[DFT-PBEsol] Ba2HgO2Br2 (C2/m), +1.2% uniaxial strain along [001]: strain energy = 0.469 meV/atom, applied uniaxial stress (σ > 0 for tension) = 0.488 GPa